bare (101) surface of anatase TiO₂, etch step *TiBr2 + HBr(g) → *TiBr2-Br + H (on 1 O) (HBr splitting its H-Br bond; once the site has reacted with 2 HBr), 1.16 nm² cell; HSE06-D3(BJ)//r2SCAN+rVV10 (remark: the reference surface relaxed to a lower form; the site starts with other ligands than the equation's); theoretical energy gap Eg of the thin slab with its surface states prior to the reaction: 2.87 eV; HOMO level of the slab before the etch step (E_vac = 0): -8.05 eV; pre-reaction lowest unoccupied energy level of the slab with respect to vacuum: -5.17 eV
CH₃ on Ru(10-11), 0.93 nm² cell; r2SCAN+rVV10//rev-vdW-DF2 (remark: at best metastable in rev-vdW-DF2; a forced packing, past saturation); mean adsorption energy per adsorbate at 11.9 per nm² (negative values mean binding): -1.57 eV; mean adsorption energy per adsorbate at 13.0 per nm² (negative values mean binding): -1.38 eV
β-Si3N4(0001) with 6.0 OH and 6.0 NH per nm², after replacing 2.0 OH per nm² by Cl, 1.50 nm² cell; r2SCAN+rVV10 (remark: the starting surface has a lower form); valence band edge of the top half of the slab, referenced to the vacuum level: -6.60 eV; local LUMO energy in the slab's upper half (vacuum level as zero): -1.28 eV
OH-terminated α-cristobalite SiO₂(101) with 4.9 single Si-OH groups per nm², band of the rock of CH3 bonded to Si (the 2nd highest in wavenumber of 4 such; one mode per cell) at the reacting site after the step O-H* + SiMe3Cl → O-SiMe2Cl* + CH4, 1.6 nm² cell; rev-vdW-DF2 (remark: not checked against measurements; the product may have lower forms); IR intensity per cell with the field normal to the surface: 4.4 km/mol